| formula | symmetry | system | theory | remark | result |
|---|---|---|---|---|---|
| alpha-Al$_2$O$_3$ | No. 167 | Mn substitutional on Al (Mn$_\text{Al}$), defect conc. 1E20/cm3, q = -1, 5 unpaired e⁻, directional avg., excl. free-carrier scattering | PBEsol (partly with r2SCAN force constants) + T-matrix and Boltzmann transport | the same calculation in r2SCAN missed its lab check on dopants that give free carriers; the defect's scattering is probably a little low; leaves out scattering by the defect's spin or reorientation | κ$_{ph}$ at 300 K for a 20 nm phonon-boundary scattering length 10.9 W/(m·K); κ$_{ph}$ at 300 K for a 100 nm phonon-boundary scattering length 17.2 W/(m·K); κ$_{ph}$ at 300 K for a 1000 nm phonon-boundary scattering length 24.9 W/(m·K) |
| wurtzite BeO | - | Li substitutional on Be (Li$_\text{Be}$), q = -1, defect density 1×10²⁰ cm⁻³, without phonon-carrier scattering | r2SCAN + T-matrix and Boltzmann transport | this method missed its lab check on dopants that give free carriers; the defect's scattering is probably a little low | in-plane (⊥ c) lattice thermal conductivity at 300 K 232 W/(m·K); lattice thermal conductivity along the c axis at 300 K 237 W/(m·K) |
| ZB InP | - | Se substitutional on P (Se$_\text{P}$), q = +1, defect density 1×10²⁰ cm⁻³, without phonon-carrier scattering | PBEsol (partly with r2SCAN force constants) + T-matrix and Boltzmann transport | the same calculation in r2SCAN missed its lab check on dopants that give free carriers | phonon thermal conductivity at 300 K with the defect's mass mismatch but unchanged force constants 38.0 W/(m·K) |
| C | No. 227 | S substitutional (S$_\text{C}$), charge state +2, free-carrier scattering neglected | PBEsol (partly with r2SCAN force constants) + T-matrix and Boltzmann transport | the same calculation in r2SCAN missed its lab check on dopants that give free carriers; from a small supercell, whose images affect the defect strongly | phonon thermal conductivity at 300 K and a defect density of 1 × 10¹⁷ cm⁻³ 2310 W/(m·K); phononic thermal conductivity at 300 K with 1 × 10¹⁸ defects per cubic centimeter 2230 W/(m·K); 300 K lattice thermal conductivity at a defect density of 1E19 cm-3 1800 W/(m·K); κ$_L$ at 300 K with 1 × 10²⁰ defects/cm³ 969 W/(m·K); lattice thermal conductivity at 300 K for a defect concentration of 1 × 10²¹ cm⁻³ 399 W/(m·K) |
| monoclinic HfO2 | P21/c | W on Hf's site, charge +2, no free-carrier scattering, 1e20 defects/cm³, averaged over directions | HSE06 (partly with r2SCAN force constants) + T-matrix and Boltzmann transport | the same calculation in r2SCAN missed its lab check on dopants that give free carriers; the defect's scattering is probably a little low; the change in the bonds probably reaches beyond the atoms calculated; the host's anharmonic force constants fit less well than usual | κ$_{ph}$ at 300 K for a 20 nm phonon-boundary scattering length 4.99 W/(m·K); κ$_{ph}$ at 300 K for a 100 nm phonon-boundary scattering length 7.67 W/(m·K); κ$_{ph}$ at 300 K for a 1000 nm phonon-boundary scattering length 10.7 W/(m·K) |
| 3C-SiC | F-43m | As on C's site, charge +1, no free-carrier scattering, 1e20 defects/cm³ | HSE06 (partly with r2SCAN force constants) + T-matrix and Boltzmann transport | the same calculation in r2SCAN missed its lab check on dopants that give free carriers; the defect's scattering is probably a little low; may not be converged in the phonon mesh | lattice thermal conductivity at 300 K with defect scattering from force-constant changes only 376 W/(m·K) |
| BN | No. 216 | O interstitial (O$_\text{i}$), neutral charge state, defect density 1×10²⁰ cm⁻³ | PBEsol (partly with r2SCAN force constants) + T-matrix and Boltzmann transport | the same calculation in r2SCAN missed its lab check; from a small supercell, whose images affect the defect strongly | κ$_{ph}$ at 300 K for a 20 nm phonon-boundary scattering length 59.0 W/(m·K); κ$_{ph}$ at 300 K for a 100 nm phonon-boundary scattering length 147 W/(m·K); κ$_{ph}$ at 300 K for a 1000 nm phonon-boundary scattering length 265 W/(m·K) |
| B3 AlAs | - | Cu substitutional on Al (Cu$_\text{Al}$), charge state -2, free-carrier scattering neglected | r2SCAN + T-matrix and Boltzmann transport | this method missed its lab check on dopants that give free carriers; the defect's scattering is probably a little low | phonon thermal conductivity at 300 K and a defect density of 1 × 10¹⁷ cm⁻³ 100 W/(m·K); phononic thermal conductivity at 300 K with 1 × 10¹⁸ defects per cubic centimeter 97.5 W/(m·K); 300 K lattice thermal conductivity at a defect density of 1E19 cm-3 80.1 W/(m·K); κ$_L$ at 300 K with 1 × 10²⁰ defects/cm³ 41.8 W/(m·K); lattice thermal conductivity at 300 K for a defect concentration of 1 × 10²¹ cm⁻³ 17.4 W/(m·K) |
| GaInZnO$_4$ | No. 160 | Li substitutional on Zn (Li$_\text{Zn}$), ordered structure, charge state -1, phonon-carrier scattering neglected, defect concentration 1×10²⁰ cm⁻³, directionally averaged | r2SCAN + T-matrix and Boltzmann transport | this method missed its lab check on dopants that give free carriers; the defect's scattering is probably a little low; the real, disordered material conducts heat much less well | κ$_{ph}$ at 300 K for a 20 nm phonon-boundary scattering length 5.19 W/(m·K); κ$_{ph}$ at 300 K for a 100 nm phonon-boundary scattering length 9.07 W/(m·K); κ$_{ph}$ at 300 K for a 1000 nm phonon-boundary scattering length 15.5 W/(m·K) |
| rutile SnO$_2$ | No. 136 | V_Sn, q = -4, defect density 1×10²⁰ cm⁻³, without phonon-carrier scattering | r2SCAN + T-matrix and Boltzmann transport | this method missed its lab check on dopants that give free carriers; the defect's scattering is probably a little low; the change in the bonds probably reaches beyond the atoms calculated; a lower structure may have been missed; this charge state may not be the stable one | in-plane (⊥ c) lattice thermal conductivity at 300 K 21.6 W/(m·K); lattice thermal conductivity along the c axis at 300 K 29.6 W/(m·K) |
| zinc-blende BP | F-43m | Be on B's site, charge -1, no free-carrier scattering, 1e20 defects/cm³ | HSE06 (partly with r2SCAN force constants) + T-matrix and Boltzmann transport | the same calculation in r2SCAN missed its lab check on dopants that give free carriers | κ$_{ph}$ at 300 K for a 20 nm phonon-boundary scattering length 31.8 W/(m·K); κ$_{ph}$ at 300 K for a 100 nm phonon-boundary scattering length 87.0 W/(m·K); κ$_{ph}$ at 300 K for a 1000 nm phonon-boundary scattering length 206 W/(m·K) |
| α-Ga2O3 | R-3c | In on Ga's site, neutral, 1e20 defects/cm³, averaged over directions | r2SCAN + T-matrix and Boltzmann transport | this method missed its lab check | phonon thermal conductivity at 300 K with the defect's mass mismatch but unchanged force constants 15.8 W/(m·K); lattice thermal conductivity at 300 K with defect scattering from force-constant changes only 16.0 W/(m·K) |
| diamond cubic Si | Fd-3m | Ti on Si's site, neutral, 1e20 defects/cm³ | r2SCAN + T-matrix and Boltzmann transport | this method missed its lab check | κ$_{ph}$ at 300 K for a 20 nm phonon-boundary scattering length 12.7 W/(m·K); κ$_{ph}$ at 300 K for a 100 nm phonon-boundary scattering length 23.8 W/(m·K); κ$_{ph}$ at 300 K for a 1000 nm phonon-boundary scattering length 37.9 W/(m·K) |
| wurtzite AlN | No. 186 | C substitutional on Al (C$_\text{Al}$), charge state -1, off-center C, free-carrier scattering neglected, defect concentration 1×10²⁰ cm⁻³, directionally averaged | HSE06 (partly with r2SCAN force constants) + T-matrix and Boltzmann transport | the same calculation in r2SCAN missed its lab check on dopants that give free carriers; the defect's scattering is probably a little low | κ$_{ph}$ at 300 K for a 20 nm phonon-boundary scattering length 27.2 W/(m·K); κ$_{ph}$ at 300 K for a 100 nm phonon-boundary scattering length 56.0 W/(m·K); κ$_{ph}$ at 300 K for a 1000 nm phonon-boundary scattering length 104 W/(m·K) |
| bixbyite In$_2$O$_3$ | - | Ga substitutional on In (Ga$_\text{In}$), In position of site symmetry S$_6$, defect charge +2, electron-phonon scattering not included | HSE06 (partly with r2SCAN force constants) + T-matrix and Boltzmann transport | the same calculation in r2SCAN missed its lab check on dopants that give free carriers; the defect's scattering is probably a little low; rough, as it's largely extrapolated to long waves; rough, as an atom is too loosely held to be harmonic | lattice thermal conductivity at 300 K for a defect concentration of 1 × 10²¹ cm⁻³ 4.76 W/(m·K) |
| β-Si$_3$N$_4$ | No. 176 | C substitutional on N (C$_\text{N}$), N Wyckoff position 2c (on the triad axis), defect charge: 0, unpaired electrons: 1, 1E20 defects/cc, mean over directions | r2SCAN + T-matrix and Boltzmann transport | this method missed its lab check; leaves out scattering by the defect's spin or reorientation; this method makes the pure crystal's conductivity far too high | κ$_{ph}$ at 300 K for a 20 nm phonon-boundary scattering length 23.5 W/(m·K); κ$_{ph}$ at 300 K for a 100 nm phonon-boundary scattering length 59.2 W/(m·K); κ$_{ph}$ at 300 K for a 1000 nm phonon-boundary scattering length 124 W/(m·K) |
| diamond-cubic Ge | Fd-3m | - | HSE06 (partly with r2SCAN force constants) + Boltzmann transport (3- and 4-phonon and isotope scattering) | only informally compared with measurements | κ$_{ph}$ at 300 K for a 20 nm phonon-boundary scattering length 8.83 W/(m·K); κ$_{ph}$ at 300 K for a 100 nm phonon-boundary scattering length 20.6 W/(m·K); κ$_{ph}$ at 300 K for a 1000 nm phonon-boundary scattering length 39.7 W/(m·K) |
| zincblende AlP | No. 216 | As substitutional on Al (As$_\text{Al}$), charge state +2, free-carrier scattering neglected | PBEsol (partly with r2SCAN force constants) + T-matrix and Boltzmann transport | the same calculation in r2SCAN missed its lab check on dopants that give free carriers; the defect's scattering is probably a little low | phonon thermal conductivity at 300 K and a defect density of 1 × 10¹⁷ cm⁻³ 82.6 W/(m·K); phononic thermal conductivity at 300 K with 1 × 10¹⁸ defects per cubic centimeter 81.9 W/(m·K); 300 K lattice thermal conductivity at a defect density of 1E19 cm-3 76.0 W/(m·K); κ$_L$ at 300 K with 1 × 10²⁰ defects/cm³ 50.2 W/(m·K); lattice thermal conductivity at 300 K for a defect concentration of 1 × 10²¹ cm⁻³ 20.1 W/(m·K) |
| MgO | No. 225 | As substitutional on O (As$_\text{O}$), charge state +1, 2 unpaired electrons, free-carrier scattering neglected, defect concentration 1 × 10²⁰ cm⁻³ | HSE06 (partly with r2SCAN force constants) + T-matrix and Boltzmann transport | the same calculation in r2SCAN missed its lab check on dopants that give free carriers; the defect's scattering is probably a little low; leaves out scattering by the defect's spin or reorientation | lattice thermal conductivity at 300 K with defect scattering from force-constant changes only 35.2 W/(m·K) |
| wurtzite ZnO | No. 186 | Li interstitial (Li$_\text{i}$), q = +1, w/o free-carrier scattering, directional avg. | HSE06 (partly with r2SCAN force constants) + T-matrix and Boltzmann transport | the same calculation in r2SCAN missed its lab check on dopants that give free carriers; the defect's scattering is probably a little low | phonon thermal conductivity at 300 K and a defect density of 1 × 10¹⁷ cm⁻³ 54.1 W/(m·K); phononic thermal conductivity at 300 K with 1 × 10¹⁸ defects per cubic centimeter 54.0 W/(m·K); 300 K lattice thermal conductivity at a defect density of 1E19 cm-3 52.4 W/(m·K); κ$_L$ at 300 K with 1 × 10²⁰ defects/cm³ 42.5 W/(m·K); lattice thermal conductivity at 300 K for a defect concentration of 1 × 10²¹ cm⁻³ 21.9 W/(m·K) |
| zincblende GaAs | No. 216 | Ge substitutional on As (Ge$_\text{As}$), charge state -1, free-carrier scattering neglected | HSE06 (partly with r2SCAN force constants) + T-matrix and Boltzmann transport | the same calculation in r2SCAN missed its lab check on dopants that give free carriers; the defect's scattering is probably a little low; the change in the bonds probably reaches beyond the atoms calculated | phonon thermal conductivity at 300 K and a defect density of 1 × 10¹⁷ cm⁻³ 46.2 W/(m·K); phononic thermal conductivity at 300 K with 1 × 10¹⁸ defects per cubic centimeter 46.2 W/(m·K); 300 K lattice thermal conductivity at a defect density of 1E19 cm-3 45.8 W/(m·K); κ$_L$ at 300 K with 1 × 10²⁰ defects/cm³ 43.0 W/(m·K); lattice thermal conductivity at 300 K for a defect concentration of 1 × 10²¹ cm⁻³ 31.6 W/(m·K) |